DFT results

We ran HSE06 on r2SCAN+rVV10 geometries on an unsupported (001) nanosheet comprising 6 cationic layers of t-Hf₀.₅Zr₀.₅O₂ (P42/nmc) (orientation referred to a 3.6 Å × 3.6 Å × 5.2 Å cell, cation planes alternately Hf and Zr, 1 surface O replaced 1:1 with NH per 26 Å² on each face) (remark: not checked against measurements; sensitive to the arrangement of H; the k-mesh can miss a band edge) and found that its bulk-referenced electron affinity (average of the two surfaces) is 2.00 eV.
When a free-standing (110) film of 8 cation layers cut from monoclinic (P21/c) ZrO2 (with 1 × (O added as a peroxide) on each face per 39 Å² cell) is calculated with r2SCAN+rVV10 (remark: not checked against measurements; the k-mesh can miss a band edge), the bulk-referenced electron affinity (average of the two surfaces) is 2.43 eV.
We ran r2SCAN+rVV10 on a vacuum-separated HfO₂ (100) slab containing 6 cation planes and constructed from the non-centrosymmetric orthorhombic structure (space group Pca2_1) (polar axis [001], H₂O-covered surfaces (4 H₂O/25 Å² each)) (remark: not checked against measurements; some molecules are loosely bound and turn easily; sensitive to the arrangement of H; the k-mesh can miss a band edge) and found that its bulk-referenced electron affinity (average of the two surfaces) is 0.65 eV.